DFT results

Calculations on CaDyReH6 [F-43m] with PBEsol, at 300 K with vibrations yield a volume at 300 K with vibrations by PBEsol of 10.23 Å³ per atom.
With r²SCAN, we obtain for LiBeBN2 [Pmm2] a formation energy of -1.10 eV/atom.